Calculated properties

The (010) surface of PbSn3O8 (Cmmm) (6.9 Å film) was studied in PBEsol0, where its E_vac − E_CBM equals 6.92 eV.